DFT-r2SCAN gives La on Hf's site next to interstitial H in HfZrO4 (Pc) (polar orthorhombic phase, Hf and Zr in alternate (001) planes, charge -2) (remark: such values missed their lab check) an O 1s EB(defective) − EB(pristine) in the initial-state picture for an atom 2.0 Å from the defect centre of -0.32 eV, an O 1s EB(defective) − EB(pristine) in the initial-state picture for an atom 2.1 Å from the defect centre of -0.47 eV, an initial-state O 1s BE shift vs. pristine bulk (one atom at 2.4 Å from the defect center, lower-valued of 2 distinct environments there) of -0.44 eV, an O 1s BE shift vs. defect-free bulk in the initial-state approximation (single atom 2.4 Å from the defect centre, higher-valued of 2 environments at this distance) of 0.01 eV, an O 1s EB(defective) − EB(pristine) in the initial-state picture for an atom 2.9 Å from the defect centre of -0.43 eV and an initial-state O 1s BE shift vs. pristine bulk (one atom at 3.1 Å from the defect center, lower-valued of 2 distinct environments there) of -0.28 eV. DFT-r2SCAN predicts that La on Hf's site next to Ta on Hf's site in monoclinic HfO2 (P21/c) (charge 0) (remark: such values missed their lab check) has an O 1s EB(defective) − EB(pristine) in the initial-state picture for an atom 1.3 Å from the defect centre of 0.20 eV, an O 1s EB(defective) − EB(pristine) in the initial-state picture for an atom 1.4 Å from the defect centre of 0.31 eV, an O 1s EB(defective) − EB(pristine) in the initial-state picture for an atom 2.4 Å from the defect centre of 0.55 eV, an O 1s EB(defective) − EB(pristine) in the initial-state picture for an atom 2.6 Å from the defect centre of 0.09 eV, an O 1s EB(defective) − EB(pristine) in the initial-state picture for an atom 2.7 Å from the defect centre of -0.42 eV and an O 1s EB(defective) − EB(pristine) in the initial-state picture for an atom 2.9 Å from the defect centre of -0.14 eV.